Calculated properties

With transition-state theory on optB88-vdW//r²SCAN+rVV10, we obtain for the reaction [C4H7O2]* + Ru(tmm)(CO)3 → [C4H7O2]Ru(tmm)(CO)2* + CO (Ru(tmm)(CO)3 = tricarbonyl(trimethylenemethane)ruthenium) at a full inhibitor layer of butanoic acid (bound by nPrCOOH + OH* → C4H7O2* + H2O; 3.4 per nm²) on a-SiO2 (4.1 OH/nm²) (in-plane cell area 1.45 nm², pressure of the gas 10 Pa) (remark: not checked against measurements; an unconfirmed saddle; one patch of a glass that a learned potential made; the slab has a lower form; with estimated vibrations) a log10 of the surface reaction rate constant relative to the adsorbed state, k in s⁻¹, T = 250 °C of -6.2.